| compound | symmetry | case | functional | remark | result |
|---|---|---|---|---|---|
| gas-phase metathesis reaction Zr(N(CH3)2)4 + Si2H6 ⟶ ZrH(N(CH3)2)3 + CH3N(CH3)SiH2SiH3 | - | - | ωB97X-D3(BJ) | - | entropy change of the reaction at 298 K and 1 bar 14.9 J/(mol K); ΣZPE(products) − ΣZPE(reactants) 2.7 kJ mol⁻¹ |
| Ar impurity at the Mo(110)/bcc-Ta(110) coincidence-site-lattice interface | - | one solute per 0.63 nm² of interface, lattice-matched at 9:8 surface cells with a 19.5° twist, mismatch strain of 1.1% and 1.1% taken up by Ta | r²SCAN | this method missed its lab check; an idealized interface, with no sites tried inside the Ta; an atom of the conductor has entered the other material | solute-induced change in the work of separation per solute atom in the Rice-Wang model, solute on the Mo side after fracture (negative = embrittling) -8.29 eV; change in work of separation per unit area (solute on the Mo fracture surface) -2.10 J/m^2 |
| ordered Hf0.5Zr0.5O2 | Pc | silver on the hafnium site (Ag(Hf)), polar orthorhombic phase, Hf and Zr in alternate (001) planes, charge -2, spin 1/2, about C1 symmetry, nucleus: Zr with 7 O at 2.05 to 2.24 Å, 3.44 Å from the atom with the most spin | DD-PBE0 on HSE06 geometries | - | net spin within the atom's Voronoi cell -0.002 electrons |
| gaseous NbH2 | - | name: niobium dihydride | binary-encounter-Bethe (BEB) theory on G0W0 levels//ωB97X-D3(BJ) | not checked against measurements | total cross section for ionization by electron impact at 50 eV 7.82 Å²; total cross section for ionization by electron impact at 70 eV 7.73 Å²; total cross section for ionization by electron impact at 100 eV 7.18 Å²; total cross section for ionization by electron impact at 200 eV 5.39 Å²; total cross section for ionization by electron impact at 500 eV 3.05 Å²; total cross section for ionization by electron impact at 1000 eV 1.83 Å² |
| hydroxylated α-Al2O3(0001) slab bearing 15.3 bridging OH per square nanometer of surface | - | band of the bend of OH bonded to two Al and Ru (mixed with the bend of OH bonded to two Al; the highest in wavenumber of 3 such; one mode per cell) at the reacting site after the step O-H* + Ru(EtCp)2 → O-Ru(EtCp)* + EtCpH, supercell cross-section 1.4 nm² | r2SCAN+rVV10 | such values missed their lab check in r2SCAN+rVV10; the product may have lower forms | vibrational frequency in the harmonic approximation 1106 cm^-1; ω_harm (D in place of H) 814 cm^-1 |
| Ge | Fd-3m | substitutional Pt on the Ge site at the 90° Shockley partial dislocation, Burgers vector 1/6⟨112⟩, line along ⟨110⟩, glide plane (111), core structure: glide set, with the single-period reconstruction, one defect per 16.1 Å of line | HSE06 on r2SCAN geometries | the same calculation in r2SCAN missed its lab check in Si; the clean core has a lower form, which was corrected for; an electronic state is unsure | binding energy to the dislocation in charge state 0 (positive = attractive) 1.38 eV; binding energy to the dislocation in charge state -1 (positive = attractive) 1.41 eV |
| an O dangling bond (backed by one Si) near the interface of SiO2 on Si(001) (model 3) | - | 5.3 Å into the amorphous SiO2 from interface 1, total charge 0, reaction: O-H → bare O + H on a nearby anion | r2SCAN + harmonic transition-state theory | one path at one site in one model; only H's modes are counted; no tunnelling; not checked against measurements | forward kinetic isotope effect, kH/kD, at 125 °C 2.6; forward kinetic isotope effect, kH/kD, at 400 °C 2.0; kinetic isotope effect on the reverse rate constant, kH/kD, at 125 °C 2.7; kinetic isotope effect on the reverse rate constant, kH/kD, at 400 °C 2.0 |
| wurtzite GaN | - | hydrogen–lithium defect pair (H(i)–Li(Ga)), charge +1, spin 1, about Cs symmetry, nucleus: Ga with 4 N at 1.91 to 1.99 Å and 1 Li at 2.59 Å, 1.99 Å from the atom with the most spin, mean of 2 alike | HSE | the isotropic part lacks core polarization | isotropic hyperfine parameter a(⁶⁹Ga) -50.4 MHz; anisotropic part (A∥ − a_iso)/2 of the ⁶⁹Ga hyperfine interaction 1.68 MHz |
| amorphous In-Zn-O with In:Zn = 2:1 | - | In atom (neighbours O at 2.08, 2.11, 2.14, 2.29, 2.38 and 2.53 Å; nearest metal In at 3.15 Å; 2.24 Å from the defect) at an O vacancy (charge +2; the missing O was bonded to 3 In; nearest metals In at 2.0 Å, In at 2.0 Å, In at 2.2 Å, In at 3.4 Å and In at 3.4 Å) | HSE06 ΔSCF on r2SCAN geometries | not checked against measurements; a learned potential made the glass; without the cell's charged background, about 0.2 eV higher per unit of positive charge | XPS chemical shift ΔEb of the In 3d level relative to its mean in the defect-free film -0.11 eV |
| amorphous In-Ga-O with In:Ga = 1:1 | - | O atom (neighbours Ga at 1.89 Å (which has 4 O), In at 2.09 Å (5 O), In at 2.22 Å (5 O), In at 2.30 Å (5 O); 2.52 Å from the defect) at an O vacancy holding one H (charge -1; as H on metal; the missing O was bonded to 1 In and 2 Ga; nearest metals Ga at 1.6 Å, Ga at 1.6 Å, In at 2.3 Å, In at 3.4 Å and Ga at 3.6 Å) | r2SCAN ΔSCF | not checked against measurements; a learned potential made the glass; metals trap two of the electrons, and in HSE06 such forms are almost never as stable as charge +1; without the cell's charged background, about 0.2 eV higher per unit of positive charge | XPS chemical shift ΔEb of the O 1s level relative to its mean in the defect-free film 0.20 eV |
| otherwise clean InP(110) | - | reaction Cl* + H* → HCl(g) (recombinative desorption) at two bonded surface atoms (In-Cl and P-H), 1.47 nm² cell | HSE06-D3(BJ)//r2SCAN+rVV10 | not checked against measurements | reaction energy to the separated products 1.56 eV; energy of reaction to the adsorbed products (desorption not included) 1.18 eV; E_des of the gaseous product 0.38 eV |
| amorphous InGaZnO_x (In/Ga/Zn molar ratio 1/4/1) | - | O atom (bonded to 3 Ga; 2.55 Å from the defect) at an O vacancy holding two H (charge 0; as two H on metals; the missing O was bonded to 3 Ga and 1 Zn; nearest metals Ga at 1.7 Å, Ga at 2.0 Å, Ga at 2.4 Å, Zn at 2.7 Å and Ga at 3.5 Å) | LAK on r2SCAN geometries | such values missed their lab check; a learned potential made the glass | ¹⁷O quadrupolar coupling constant C_Q 5.41 MHz |
| wurtzite GaN with Zn on 8.33% of the cation sites and Hf on 8.33% of the cation sites | - | (0001) film at 0% biaxial strain, one quasi-random Ga40Zn4Hf4N48 cell, uniform polarization reversal through the layered hexagonal structure | HSE06 on r2SCAN+rVV10 geometries | - | theoretical bandgap energy (at the transition state) 2.74 eV |
| Ni substituted on the Al site at the (211) twin boundary in CuAl2 (θ phase) | - | 2.71 solute atoms/nm² | r2SCAN + Landauer transport | this method missed its lab check on pure metals' clean boundaries; may include another fault beside the boundary; may not be converged | impurity-induced excess boundary resistance (resistance × area) 0.153 fΩ m²; RA 1.07 fΩ m²; 1 − T̄ (T̄ = mean electron transmission probability) 50.4 %; Landauer conductance per unit area 0.4721 ×10¹⁵ S/m² |
| uncovered monoclinic HfO2 (-111) | - | etch step *HfBr + HBr(g) → *HfBr-Br + H (on 1 O), where Br is shared with Hf (HBr splitting its H-Br bond; once the site has reacted with 1 HBr), 1.31 nm^2 surface supercell | HSE06-D3(BJ)//r2SCAN+rVV10 | not checked against measurements; the product isn't quite the equation's; the saddle may be that of another motion | reverse activation barrier relative to an intermediate 0.79 eV |
| amorphous In-Zn-O with In:Zn = 1:2 | - | Zn atom (bonded to 4 O; 3.59 Å from the defect) at an O vacancy holding two H (charge +2; as one H on metal and a hydroxyl; the missing O was bonded to 2 In and 1 Zn; nearest metals Zn at 1.9 Å, In at 2.0 Å, In at 2.0 Å, In at 3.2 Å and Zn at 3.9 Å) | HSE06 on r2SCAN geometries | such values missed their lab check; a learned potential made the glass | zinc-67 quadrupolar coupling C_Q 37.2 MHz |
| iridium interstitial in amorphous TiSi2O6 | - | charge state -1, averaged over the lowest-energy site in each cell | r²SCAN | a learned potential made the glass | Ir Bader charge -0.04 e; spin moment of the whole cell (N↑ − N↓) 0.0 μ_B |
| substitutional Si on the C site near the interface of nitrided SiO2 on 4H-SiC(11-20) | - | at a depth of 6.8 Å in the 4H-SiC from interface 2, site bound to 4 Si | r²SCAN | one site in one model; one charge is only metastable; the same calculation in HSE06 missed its lab check | ε(+2/+1) − E_VBM, 4H-SiC -0.31 eV |
| amorphous InGaZnO_x (In/Ga/Zn molar ratio 1/2/1) | - | Zn atom (bonded to 4 O; 2.40 Å from the defect) at interstitial H (charge -1; as a hydroxyl; nearest metals Zn at 2.3 Å, Zn at 2.4 Å, Zn at 2.6 Å, Ga at 2.8 Å and Ga at 3.5 Å) | HSE06 on r2SCAN geometries | such values missed their lab check; a learned potential made the glass; metals trap two of the electrons, and in HSE06 such forms are almost never as stable as charge +1; includes a lasting rearrangement of the glass; the sign means little, as η is near 1 | zinc-67 quadrupolar coupling C_Q -21.4 MHz |
| α-cristobalite SiO2(101) with 4.9 single silanols per nm² | - | etch step (*O)SnF3 + HF(g) → *OH + SnF4(g) (HF breaking the last Sn-O back bond; once the site has reacted with 2 HF; Sn in place of the reacting Si atom; the site also has a dative bond to *OH), 1.63 nm² cell | transition-state theory on r2SCAN+rVV10 | this method missed its lab check on barriers; the products lie above the transition state | log10 of the reaction rate per free site in s⁻¹ from the gas phase at 1 Torr and 250 °C 0.3; log10 of the reaction rate per free site in s⁻¹ from the gas phase at 1 Torr and 600 °C 1.2; log10 of the rate constant in s⁻¹ for passage from the adsorbed state through the TS at 25 °C -2.1; log10 of the rate constant in s⁻¹ for passage from the adsorbed state through the TS at 250 °C 4.2; log10 of the rate constant in s⁻¹ for passage from the adsorbed state through the TS at 600 °C 7.5 |
| single antimony adatom at an A-type step, with its square microfacet, on Ir(111) | - | - | transition-state theory on RPBE with r2SCAN+rVV10's prefactor | the same calculation in r2SCAN+rVV10 missed its lab check on barriers | step-down hop rate per path at 25 °C 1.7e+09 s⁻¹; step-down hop rate per path at 100 °C 7e+09 s⁻¹; step-down hop rate per path at 250 °C 3.5e+10 s⁻¹; step-down hop rate per path at 400 °C 8.6e+10 s⁻¹ |
| Cu | Fm-3m | pair of substitutional iridium (replacing copper) and interstitial nitrogen atoms, 108-atom host supercell | PBEsol on rescaled r2SCAN geometries | not checked against measurements; may not be converged with the k-mesh | maximum binding energy among the configurations examined (attraction positive) 0.023 eV |
| Ru | P63/mmc | cleavage through a sheet of Cr on Ru sites in the (0001) plane, 3.95 Cr per nm² or 1 per 4 primitive cells of the plane, neutral cell, cut between atomic planes 2.13 Å apart, with Cr on the relaxed surface after cleaving | r²SCAN | r2SCAN probably overstates the clean faces' magnetism | WF (of the face with Cr) 4.82 eV |
| HfO2:(Y,H) in the polar Pca2₁ phase, 3.12% cation-site Y and 1.56% anion-site H | - | zero stress, one Hf31YO63H special quasirandom structure (SQS) | GGA-PBEsol | not checked against measurements | unit-cell dimension a 5.232 Å; lattice constant b 5.025 Å; unit-cell parameter c 5.052 Å |